Computed values

With DFT-PBEsol, we obtain for CdCaAsH (P6_3mc) a hole mass (harmonic mean over directions) of 0.413 m_e, a shear modulus (Hill average) of 33.41 GPa, a Young's modulus (Hill average) of 82.30 GPa, an elastic constant C11 of 102.0 GPa and an elastic constant C12 of 34.40 GPa.
Calculations on ordered Sc0.5In0.5N (P4mm) with LMBJ yield a hole mass (harmonic mean over directions) of 0.737 m_e.
Calculations on MgGeF4 (Amm2) with DFT-PBEsol yield a hole mass (harmonic mean over directions) of 2.130 m_e.
Calculations on Mg2Sr2SiGe (Pmc2_1) with DFT-HSE06 yield a hole mass (harmonic mean over directions) of 0.241 m_e and an energy of mixing from SrMgSi and SrMgGe in the Pnma structure of 0.197 meV/atom.
With DFT (LDA), we obtain for Hf3TeSe8 (R-3m) a hole mass (harmonic mean over directions) of 0.597 m_e.
Calculations on GeSb2Se4 (R-3m) with r2SCAN+rVV10 (remark: doubtful: the gap is so narrow that the bands may be inverted) yield a hole mass (harmonic mean over directions) of 0.192 m_e.
Calculations on Ga2AlCd3Sb3Te3 (Cm) with DFT-r2SCAN yield a hole mass (harmonic mean over directions) of 0.116 m_e and an energy of mixing from CdAlSbTe and CdGaSbTe in the R3m structure of 0.845 meV/atom.
Calculations on AgBTeSe (I2_12_12_1) with OFR2 (remark: doubtful) yield a hole mass (harmonic mean over directions) of 0.653 m_e.
With DFT-PBEsol, we obtain for AlGaB2N4 (Pm) a hole mass (harmonic mean over directions) of 0.757 m_e, a shear modulus (Hill average) of 174.0 GPa, a Young's modulus (Hill average) of 428.2 GPa, a Poisson's ratio (Hill average) of 0.231 and a Vickers hardness (empirical estimate) of 26.27 GPa.
With DFT-PBEsol, we obtain for Mg2GeSiP4 (I-4) a hole mass (harmonic mean over directions) of 0.335 m_e, a shear modulus (Hill average) of 30.96 GPa, a Young's modulus (Hill average) of 81.20 GPa, an elastic constant C11 of 114.0 GPa, an elastic constant C12 of 52.51 GPa and an elastic constant C13 of 61.08 GPa.
With DFT (LDA), we obtain for ZnAgRbSe2 (Cmme) (remark: doubtful) a hole mass (harmonic mean over directions) of 0.473 m_e.
With vdW-DF-cx+U, we obtain for LiFeZr2O6 (R3) (remark: doubtful) a hole mass (harmonic mean over directions) of 2.080 m_e.